Simulation summary

r²SCAN predicts that the S–B complex (S_{N}–B_{Al}) in AlN (charge +1) (remark: such values missed their lab check) has an initial-state N 1s core-level binding-energy shift relative to the perfect crystal (single atom 2.1 Å from the defect center, lower value of the 2 inequivalent sites at that distance) of 0.94 eV, an initial-state N 1s core-level binding energy shift relative to the pristine crystal, averaged over 2 atoms at 2.1 Å from the defect center (higher value of 2 inequivalent site types at that distance) of 1.02 eV and an initial-state N 1s BE shift vs. pristine bulk (one atom, 3.0 Å from defect center) of 0.31 eV.